When orthorhombic VNbO4 in Cmmm, orthorhombic is calculated with LAK (remark: doubtful: it includes the strain energy of another functional's geometry), the relative total energy (P-421m phase taken as zero) is 56.30 meV/atom.